Simulation summary

According to transition-state theory on optB88-vdW//r²SCAN+rVV10 (no better than guessing on published processes), the initial uptake of MoCl5 after the inhibitor bis(dimethylamino)dimethylsilane (100 Pa; a layer with a one-molecule gap in each cell wherever it stays) on pristine Mo(110) against AlN(0001) whose top-layer Al atoms carry NH2 (75%) or NH3 (25%) (under 10 Pa of precursor) (remark: r2SCAN+rVV10 missed its lab check on sticking probabilities; first steps on ideal surfaces, not a film's selectivity; this approach missed its lab check on selectivity; uptake on AlN may be too low; uptake on Mo(110) is rough) has a log10[uptake rate on Mo(110) / uptake rate on AlN] at 250 °C of 2.9, a log10[uptake rate on Mo(110) / uptake rate on AlN] at 400 °C of 3.4 and a log10[uptake rate on Mo(110) / uptake rate on AlN] at 550 °C of 3.6.